MgGaAlTe4 (I-4), holes / HSE06 with spin–orbit coupling / Seebeck coefficient at 300 K and a carrier concentration of 1e+18 cm⁻³ 506 μV/K / Seebeck coefficient at 300 K and a carrier concentration of 1e+19 cm⁻³ 315 μV/K / Seebeck coefficient at 300 K and a carrier concentration of 1e+20 cm⁻³ 150 μV/K / Seebeck coefficient at 300 K and a carrier concentration of 1e+21 cm⁻³ 46 μV/K